Calculated properties

magnesium lead sulfide MgPb₄S₅ [R3̄m, No. 166] / HSE06 / atomic volume: 24.7 A^3/atom
AlGa2P3Ge3S3 [P31m] / r2SCAN+D3(BJ) / atomic volume: 21.9 A^3/atom
intermetallic Li₂HfZn₃ [P4/mmm, No. 123] / r2SCAN+SOC / atomic volume: 15.4 A^3/atom
Ca2Zn4S2TeSe3 [C2] / r2SCAN / atomic volume: 26.2 A^3/atom